Calculated properties

r2SCAN meta-GGA predicts that Cu2O3 in R-3c has a ΔEf of -0.56 eV/atom.
r2SCAN+rVV10 predicts that WVTe₄ in Cm has a ΔEf of -0.23 eV/atom.
HSE06 hybrid DFT predicts that the (011) surface plane of YAM (YAM) (O termination above O and Al, from the bulk band edges) has an ionization potential (IP) of 7.23 eV.
HSE06 hybrid DFT predicts that argon diffusing interstitially in bulk 2H-molybdenum disulfide (charge state 0) (remark: r2SCAN's barrier changed by -0.35 eV from the smaller supercell to the larger, so it may not be converged in the cell's size; r2SCAN's value in the smaller cell, where this and the later corrections are taken, differs from the larger cell's by 0.34 eV; this method missed its lab check) has a ΔEm for migration in the (0 0 1) plane of 1.42 eV.
r2SCAN meta-GGA gives the (010) ZnCaO₂ surface in Pna2₁ (O termination above CaZn, O and CaZnO) an energy of filled surface states above the top of the valence band of 0.12 eV and a mean in-plane tensile surface stress of 0.6 N/m.
r2SCAN meta-GGA predicts that N on O's site next to Si on Zn's site in wurtzite ZnO in P63mc has a pairing energy (isolated defects minus complex) for N(O)′ + Si(Zn)•• -> (N(O)-Si(Zn))• of 1.60 eV.
r2SCAN meta-GGA predicts that the (01-12) surface of Nb7Co6 in R-3m (ending in NbCo2 over Nb) has a surface energy σ of 2.73 J/m^2.
HSE06 hybrid DFT predicts that As on N's site next to F on N's site in wurtzite GaN in P63mc has a transition level ε(+2/0) measured from the VBM of 2.20 eV and a transition level ε(+2/0) measured down from the CBM of 0.99 eV.